Simulation summary

In experiments on Te (amorphous), the formation enthalpy is 2.7 kcal/mol, or 0.117 eV/atom (298 K, relative to crystalline Te). Within GGA-PBE, Te (F222) is found to have an E_form of 0.06 eV per atom.
chalcopyrite CuAlS2 (I-42d) was studied in r2SCANh, where its E_form equals -1.02 eV per atom.
Within r2SCAN+rVV10, Ag2GeTe3 (Cc) is found to have an E_form of -0.05 eV per atom.
Pb5Fe2O7Cl2 (I4/mmm) was studied in r2SCAN+U+rVV10, where its E_form equals -1.43 eV per atom.